compound; space group; case; method; result; experiment
trigonal ordered HfSnS2.5Se1.5; P3m1; I-for-S substitution (site 4 of 5), 1 in 15; r2SCAN+D3(BJ); "lattice constant a 3.717 Å; lattice constant c 24.62 Å; mean distance from the doped site to its 3 nearest neighbours 3.031 Å; change in volume per atom 3.226 %"; -
tetragonal thorium nitride iodide (ThNI); P4/nmm; -; r2SCAN+D3(BJ); "lattice constant a 4.108 Å; lattice constant c 9.315 Å; density 7.881 g/cm³; mean distance to the nearest neighbour 2.737 Å; mean spacing of the layers 9.315 Å"; a = 4.107, c = 9.242 Å (PbFCl type)
scheelite lutetium vanadate; -; Ta-for-vanadium substitution, 1 in 4; DFT-r2SCAN; "lattice constant a 5.022 Å; lattice constant c 10.94 Å; mean distance from the doped site to its 4 nearest neighbours 1.864 Å; change in volume per atom 1.661 %"; -
tetragonal Fr2VOF5; I4mm; N-for-O substitution, 1 in 4; DFT-r2SCAN; "lattice constant a 6.420 Å; lattice constant c 9.419 Å; change in volume per atom 0.322 %"; -
ZrAu; P4/nmm; -; DFT-r2SCAN; "lattice constant a 3.543 Å; lattice constant c 6.349 Å; density 12.01 g/cm³; mean distance to the nearest neighbour 2.872 Å; shortest distance between two atoms 2.872 Å"; -
Nb2TiSiC4; P3m1; -; DFT-r2SCAN; "lattice constant a 3.339 Å; lattice constant c 10.72 Å"; -
rhombohedral Zn2Pt3Si; R-3m; -; DFT-PBEsol; "lattice constant a 5.390 Å; lattice constant c 10.88 Å; density 13.55 g/cm³; mean distance to the nearest neighbour 2.476 Å; mean distance from Zn to its 16 nearest neighbours 3.015 Å"; -
cubic trilithium niobate (Li3NbO4); I-43m; vanadium-for-Nb substitution, 1 in 4; DFT-r2SCAN; "lattice constant a 8.318 Å; mean distance from the doped site to its 3 nearest neighbours 1.737 Å; change in volume per atom -2.422 %"; -
orthorhombic ordered SnS0.5SeTe0.5; Imm2; Sb-for-Sn substitution (next to 1 S, 3 Se and 2 Te), 1 in 12; DFT-r2SCAN; "lattice constant a 7.665 Å; lattice constant b 8.014 Å; lattice constant c 11.00 Å; mean distance from the doped site to its 6 nearest neighbours 2.835 Å; change in volume per atom -0.097 %"; -
MAX-phase Ti2AlN; -; Pb-for-Ti substitution, 6.25% Pb; DFT-r2SCAN; "lattice constant a 2.988 Å; lattice constant c 13.99 Å; mean distance from the doped site to its 3 nearest neighbours 2.691 Å; change in volume per atom 3.494 %"; -
tetragonal Ni6AuCu2Sn3; I4/mmm; -; DFT-r2SCAN; "lattice constant a 4.195 Å; lattice constant c 18.34 Å"; -
tetragonal V5CuSi2; P-4m2; -; DFT-r2SCAN; "lattice constant a 4.605 Å; lattice constant c 4.780 Å; density 6.134 g/cm³; mean distance to the nearest neighbour 2.386 Å; mean distance from Cu to its 14 nearest neighbours 2.715 Å"; -
tetragonal BaLa2PdO5; P4/mbm; P-for-O substitution (6-fold site), 1 in 20; DFT-HSE06; "lattice constant a 6.933 Å; lattice constant c 6.013 Å; mean distance from the doped site to its nearest neighbour 2.172 Å; change in volume per atom 3.397 %"; -
orthorhombic CaGe2O5; Pbam; Mn-for-Ca substitution, 1 in 4; DFT-HSE06; "lattice constant a 7.328 Å; lattice constant b 8.212 Å; lattice constant c 5.702 Å; mean distance from the doped site to its 8 nearest neighbours 2.388 Å; change in volume per atom -1.224 %"; -
monoclinic ordered Zr0.5Ti0.5Se2; P2/m; Ce-for-Zr substitution, 1 in 4; r2SCAN+D3(BJ); "lattice constant a 6.065 Å; lattice constant b 3.721 Å; lattice constant c 6.470 Å; mean distance from the doped site to its 6 nearest neighbours 2.796 Å; change in volume per atom 2.692 %"; -
rhombohedral SrIr2CuGa4; R-3m; -; DFT-r2SCAN; "lattice constant a 4.238 Å; lattice constant c 27.68 Å; density 9.422 g/cm³; mean distance to the nearest neighbour 2.625 Å; shortest distance between two atoms 2.534 Å"; -
cubic Sr2RuNbO6; Fm-3m; Fe-for-Ru substitution, 1 in 4; DFT-r2SCAN; "lattice constant a 7.962 Å; mean distance from the doped site to its 6 nearest neighbours 1.998 Å; change in volume per atom -0.129 %"; -
tetragonal MoCo3; I4/mmm; Fe-for-Co substitution (site 1 of 2), 16.7% Fe; DFT-r2SCAN; "lattice constant a 3.638 Å; lattice constant c 7.031 Å; mean distance from the doped site to its 12 nearest neighbours 2.548 Å; change in volume per atom 1.399 %"; -
orthorhombic lanthanum lutetium oxide; -; Hf-for-Lu substitution, 1 in 8; DFT-HSE06; "lattice constant a 5.987 Å; lattice constant b 8.353 Å; lattice constant c 5.822 Å; mean distance from the doped site to its 6 nearest neighbours 2.159 Å; change in volume per atom -0.797 %"; -
Hf5CuPb3; P63/mcm; Ta substituting for Hf (8-fold site), 5% Ta; DFT-r2SCAN; "lattice constant a 8.647 Å; lattice constant c 5.835 Å; mean distance from the doped site to its 8 nearest neighbours 2.994 Å; change in volume per atom -0.665 %"; -
tetragonal Mn3Fe2Pd2Ni3; P4mm; Zn-for-Mn substitution (site 2 of 3), 16.7% Zn; DFT-PBEsol; "lattice constant a 2.686 Å; lattice constant c 17.04 Å; mean distance from the doped site to its 12 nearest neighbours 2.557 Å; change in volume per atom -0.437 %"; -
monoclinic SrZrGeO5; C2/c; Sn-for-Zr substitution, 1 in 4; DFT-r2SCAN; "lattice constant a 6.964 Å; lattice constant b 9.346 Å; lattice constant c 7.486 Å; mean distance from the doped site to its 6 nearest neighbours 2.073 Å; change in volume per atom -1.040 %"; -
monoclinic ordered Si0.5Ge0.3125Sn0.1875; Cm; -; DFT-r2SCAN; "lattice constant a 17.59 Å; lattice constant b 4.025 Å; lattice constant c 13.45 Å"; -
hexagonal Ca2Ni12P7; P-6; -; DFT-r2SCAN; "lattice constant a 9.007 Å; lattice constant c 3.652 Å"; -
In4Ga3N7; I-4m2; As substituting for N (site 1 of 4), 14.3% As; DFT-r2SCAN; "lattice constant a 3.475 Å; lattice constant c 35.03 Å; mean distance from the doped site to its 4 nearest neighbours 2.478 Å; change in volume per atom 10.50 %"; -
monoclinic Ag5Cu4; C2/m; -; DFT-r2SCAN; "lattice constant a 4.094 Å; lattice constant b 4.087 Å; lattice constant c 15.96 Å"; -
Bi2Si2O7; C2/m; -; DFT-HSE06; "lattice constant a 7.069 Å; lattice constant b 9.346 Å; lattice constant c 4.715 Å; density 6.351 g/cm³; mean distance to the nearest neighbour 1.749 Å; β of the conventional cell 100.3 °"; -
YZr11; P6/mmm; Hf substituting for Y, 1 in 4; DFT-PBEsol; "lattice constant a 10.04 Å; lattice constant c 3.127 Å; mean distance from the doped site to its 14 nearest neighbours 3.325 Å; change in volume per atom -0.875 %"; -
monoclinic Cd2HgAsI3; Pm; In-for-Cd substitution (site 2 of 2), 1 in 8; DFT-r2SCAN; "lattice constant a 7.575 Å; lattice constant b 4.674 Å; lattice constant c 7.839 Å; mean distance from the doped site to its 4 nearest neighbours 2.879 Å; change in volume per atom 1.728 %"; -
rhombohedral Zr2VAl3; R-3m; Ge-for-Al substitution, 1 in 12; DFT-r2SCAN; "lattice constant a 5.306 Å; lattice constant c 12.93 Å; mean distance from the doped site to its 6 nearest neighbours 2.656 Å; change in volume per atom -0.508 %"; -
monoclinic TiHf5NbC7; Cm; -; DFT-r2SCAN; "lattice constant a 5.610 Å; lattice constant b 3.239 Å; lattice constant c 18.55 Å"; -
cubic Pt7In; Fm-3m; Cd-for-In substitution, 1 in 8; DFT-r2SCAN; "lattice constant a 7.953 Å; mean distance from the doped site to its 12 nearest neighbours 2.816 Å; change in volume per atom -0.097 %"; -